{"formula": "anosovite-type Ta3N5", "case": "K_{i} center", "xc": "DD-RSH-CAM", "remark": "a lower state may be missing; this method missed its lab check", "most positive stable charge [e]": 1, "lower end of the stable charge-state range [e]": 0.00}
{"formula": "γ-InSe", "sg": "R3m", "case": "interstitial Au", "xc": "HSE06", "remark": "a lower state may be missing; this method missed its lab check", "most positive stable charge [e]": 1}
{"formula": "ordered In0.5Al0.5P", "sg": "P-4m2, tetragonal", "case": "W_{Al} center", "xc": "HSE06", "remark": "a charge may not be stable", "most positive stable charge [e]": 2}
{"formula": "zinc-blende InAs", "sg": "F-43m", "case": "interstitial Ni", "xc": "DD-RSH-CAM", "remark": "a lower state may be missing; a further charge may be stable; this method missed its lab check", "most positive stable charge [e]": 2, "lower end of the stable charge-state range [e]": 0.00}
{"formula": "ordered In0.125Al0.875N", "sg": "Cm, monoclinic", "case": "Sc_{In} center, chemically ordered alloy", "xc": "DD-RSH-CAM", "most positive stable charge [e]": 1, "lower end of the stable charge-state range [e]": 0.00}
{"formula": "MgZnSe2", "sg": "P-4m2", "case": "Hf on Mg's site, an ordered alloy", "xc": "HSE06", "most positive stable charge [e]": 2, "lower end of the stable charge-state range [e]": 0.00}
{"formula": "InSb-I", "case": "Ag_{i} center", "xc": "r2SCAN+rVV10 with HSE06 band edges", "remark": "a lower state may be missing; this method missed its lab check", "most positive stable charge [e]": 1, "lower end of the stable charge-state range [e]": 0.00}
{"formula": "B1 PbSe", "case": "Mo_{Pb} center", "xc": "HSE06", "remark": "a further charge may be stable; this method missed its lab check", "most positive stable charge [e]": 1, "lower end of the stable charge-state range [e]": 0.00}